Simulation summary

| Formula | Symmetry | System | Method | Result |
|---|---|---|---|---|
| Au2 Bi1 In3 Pd10 | Pmmm | - | DFT-r2SCAN | formation energy -0.41 eV/atom |
| tetrafluoroethylene | P2₁/c | under 2 GPa | HSE06+D3 | calculated smallest direct gap 6.729 eV |
| Co2 Fe4 Pt1 | I4mm | - | DFT-PBEsol | volume 11.6 Å³/atom |
| Co1 Ni1 Pd2 | P-6m2 | - | SOGGA | formation energy 0.10 eV/atom |